Compound	Space group	Theory	Result
(001) BiInTe surface	Pnma, #62	r2SCAN	ionization potential 5.26 eV
B1 lead(II) selenide	-	HSE06	magnetic moment 0.00 μB/atom
Cu3Au-type HfRh3	-	r2SCAN	formation energy -0.78 eV/atom
Y5Zr3N8	R-3m, #166	LDA	bulk modulus 221 GPa